Simulation summary

At the PET-OMat-S (machine-learned potential) level, HfPdCu [No. 129] shows an enthalpy of formation of -0.5 eV per atom. At the AM05 level, CaSiAs2 [No. 122] shows a calculated smallest direct gap of 1.237 eV. According to PET-MAD-S 1.6 (machine-learned potential), ScHf2N3 [No. 164] has a Hill-averaged shear modulus G_H of 152.9 GPa, a Hill Young's modulus E_H of 373.7 GPa, a C11 of 417.8 GPa, a C12 of 115.4 GPa, a C13 of 139.3 GPa and a C33 of 394.6 GPa. According to sX-LDA, RbLi2Bi [R-3m] has a calculated electronic band gap of 0.3 eV. According to DFT-r2SCAN, ordered SbIn0.5Ga0.5S3 [No. 146] has a volume of 24 Å^3/atom. According to vdW-DF-C09, SrAuZn2Ge [No. 107] has a volume of 20 Å^3/atom. At the DFT-HSE06 level, NiPd3In4 [No. 229] (remark: doubtful: it includes the strain energy of another functional's geometry) shows a mixing enthalpy with respect to Pm-3m PdIn and Pm-3m NiIn of 20.70 meV/atom. At the HISS level, ScZnRhO4 [No. 74] (+0.75% biaxial strain in the (100) plane) shows a calculated electronic band gap of 3.7 eV. According to DFT-r2SCAN, SrHfF6 [No. 166] has a calculated electronic band gap of 7.6 eV. At the DFT-PBEsol level, Mg4Al [No. 71] shows a volume of 21 Å^3/atom. According to DFT (LDA), SiTe2F5 [No. 12] has a volume of 16 Å^3/atom. According to r2SCAN+D3(BJ), GaAlO3 [No. 160] (at 1 GPa) has a lowest zone-centre optic mode frequency (negative when imaginary) of 144.2 cm-1, an isotropic average of the lattice thermal conductivity tensor at 300 K of 6.487 W m-1 K-1, a lattice thermal conductivity κ_⊥ (normal to c) at 300 K of 6.134 W m-1 K-1, a c-axis κ_lat at 300 K of 7.193 W m-1 K-1 and an isotropic average of the lattice thermal conductivity tensor at 300 K in the absence of isotopic disorder of 6.506 W m-1 K-1. At the DFT-HSE06 level, Fe2BiSbO8 [No. 71] (+0.8% uniaxial strain along [100]) shows an average lateral strain of -0.305 %. At the DFT-r2SCAN level, GaAs [No. 136] (+3.6% biaxial strain in the (001) plane) shows a strain energy of 24.84 meV/atom and an average in-plane normal stress (+ tensile, − compressive) of 4.421 GPa. According to SevenNet-l3i5 (machine-learned potential), LaYCN2O2 [No. 156] (at 5 GPa) (remark: without LO-TO splitting) has a highest-frequency Γ mode without LO–TO splitting of 2211 cm-1. According to HISS, PtPdIn [No. 12] (+3.6% shear strain between [010] and [001]) has a near-Fermi-level density of states (DOS, window half-width ≈ 0.2 eV) of 0.226 states/eV per atom, a strain energy of 4.672 meV/atom and a shear component of the stress tensor of 2.525 GPa.